First-principles data

TaNbO2F6 (space group C2) was studied in r2SCAN+rVV10, where its volume per atom equals 13.3 Å³/atom.

Within PBEsol, NdThOs3Si3 (space group P4/nmm) (along: 0 0 1) is found to have an ideal strength in tension of 4.9 GPa and a strain at ultimate tensile strength (UTS) of 10 %.

Within r2SCAN+rVV10, tetragonal LiYO2 is found to have a net spin moment of 0.00 Bohr magnetons per atom.

SrB2C2 (space group I4/mcm) was studied in r²SCAN, where its volume per atom equals 11.8 Å³/atom.

CoWF6 (space group R-3) was studied in r2SCAN+U, where its formation energy per atom equals -2.57 eV per atom.

Within r²SCAN, SrNBr (space group C2/m) is found to have a volume per atom of 26.0 Å³/atom.

KUF4 (space group Pnma) was studied in r²SCAN, where its calculated density equals 6.23 g/cm^3, its formation energy ΔE_cp relative to the most competing phases equals -48 meV/atom and its atomization energy per atom equals 5.34 eV per atom.

Within r²SCAN, SrCo2O6 (space group P-31m) is found to have a volume per atom of 12.2 Å³/atom.

HgPtF6 (space group R-3) was studied in r²SCAN, where its volume per atom equals 14.1 Å³/atom.

cotunnite-type BaF2 was studied in HSE06, where its computed smallest direct gap equals 9.11 eV. As measured, BaF2 (fluorite, Fm-3m) has a smallest direct gap of 11.0 eV (single crystal, Γ15-Γ1 interband transition, above exciton peak, reflection spectra).

Within HSE06, Au3O2(CO3) (space group C2/m) is found to have a computed smallest direct gap of 1.68 eV.

PtCd3Zn (space group Cmme) was studied in r²SCAN, where its net spin moment equals 0.00 Bohr magnetons per atom.

Within r²SCAN, SrSO4 (space group I41/a) is found to have a computed band gap of 6.82 eV.

Within r²SCAN, LiFe3N (space group Pm-3m) is found to have a maximum magnetic moment on an individual atom of 2.59 μB, a saturation magnetisation μ_0M_s of 1.65 T, a magnitude of the spin polarisation P at the Fermi energy of 81 % and an energetic preference for ferromagnetism over the lowest-lying alternative ordering of 31 meV per magnetic atom.

AcAu2 (space group P6/mmm) was studied in PBE, where its calculated density equals 12.86 g/cm^3, its formation energy ΔE_cp relative to the most competing phases equals -91 meV/atom, its atomization energy per atom equals 4.11 eV per atom and its N(E_F) equals 0.58 per eV per atom.

Within r2SCAN+rVV10, Rb2TlAuS2 (space group Cc) is found to have a net spin moment of 0.00 Bohr magnetons per atom.